DFT results

Calculations on a strontium–vacancy defect pair (Sr_Hf–V_O) in monoclinic hafnium(IV) oxide (charge +1, spin 1/2, on the O site with 3 Hf at a mean 2.08 Å, about C1 symmetry, nucleus: Hf with 7 O at 2.05 to 2.19 Å, 2.06 Å from the atom with the most spin) with HSE06 (remark: this charge is never the stable one; the isotropic part lacks core polarization) yield an isotropic hyperfine coupling constant of ¹⁷⁷Hf of -25.4 MHz and a ¹⁷⁷Hf anisotropic hyperfine parameter b (A∥ = a + 2b) of 0.73 MHz.
Calculations on an aluminum–lanthanum defect pair (Al_Hf–La_Zr) in HfZrO4 (hafnium zirconate) in Pc (polar orthorhombic phase, Hf and Zr in alternate (001) planes, charge -1, spin 1/2, about C1 symmetry, nucleus: Hf with 7 O at 2.02 to 2.35 Å, 3.65 Å from the atom with the most spin) with HSE06 (remark: this charge is never the stable one; the isotropic part lacks core polarization) yield an isotropic hyperfine coupling constant of ¹⁷⁷Hf of -5.56 MHz and a ¹⁷⁷Hf anisotropic hyperfine parameter b (A∥ = a + 2b) of 1.15 MHz.